Simulation summary

With harmonic transition-state theory on optB88-vdW//rev-vdW-DF2, we obtain for the loss of one I atom from adsorbed ZnI2 to the Mo(110) surface, leaving ZnI* and I* (remark: the same calculation in rev-vdW-DF2 missed its lab check on barriers; the barrier may be far too high, as the path may not begin at the reactant's lowest pose; the path may not begin at the reactant's pose; no saddle, as the path falls straight to the products) a log10 γ at 300 °C, γ = reaction probability per gas-surface collision of 0.0.
With harmonic transition-state theory on rev-vdW-DF2, we obtain for the reaction Ru(acac)3* → Ru(CH3C(O)CHC(CH2)O)(acac)2* + H* on Ru(0001) precovered with 0.6 acac per nm² (1.59 nm² cell, acac: acetylacetonate) (remark: this method missed its lab check on clean surfaces' barriers; any barrier to entering the layer is left out; may be too fast, as any rise to the separated fragments isn't counted) a log10 γ (reaction probability per gas-phase collision with the surface, no blocking by the layer, 300 °C) of 0.0.
With harmonic transition-state theory on rev-vdW-DF2, we obtain for CH3CH2OH* → CH3CHOH* + H* on Rh(111) already carrying 9.9 × 10¹⁴ CO/cm² (slab cell with a surface area of 1.01 nm²) (remark: this method missed its lab check on clean surfaces' barriers; the barrier may be too high, as the path starts above the reactants' lowest state; the barrier may be too low, as DFT didn't follow the whole path; any barrier to entering the layer is left out) a log10 γ (reaction probability per gas-phase collision with the surface, no blocking by the layer, 300 °C) of -2.9.
Calculations on the splitting of adsorbed O2 into 2 adsorbed oxygen atoms on the iridium (111) surface bearing 3.1 acetylacetonate groups per square nanometer (1.61 nm² cell, acac: acetylacetonate) with harmonic transition-state theory on r2SCAN+rVV10//rev-vdW-DF2 (remark: the same calculation in rev-vdW-DF2 missed its lab check on clean surfaces' barriers; the layer has a lower arrangement that the search missed; the barrier may be far too high, as the path may not begin at the reactant's lowest pose; counts from the reactant's rearranged layer; the top may be too high, as its layer is in a higher form than the reactant's; the search may have missed a lower arrangement of the layer; any barrier to entering the layer is left out) yield a log10 γ (reaction probability per gas-phase collision with the surface, no blocking by the layer, 300 °C) of 0.0.
Calculations on the reaction Cu(acac)2* → Cu(CH3C(O)CHC(CH2)O)(acac)* + H* on Al-terminated θ-CuAl2(001) (acac: acetylacetonate) with harmonic transition-state theory on optB88-vdW//rev-vdW-DF2 (remark: the same calculation in rev-vdW-DF2 missed its lab check on barriers; it probably has a faster way to split) yield a log10 γ at 300 °C, γ = reaction probability per gas-surface collision of 0.0.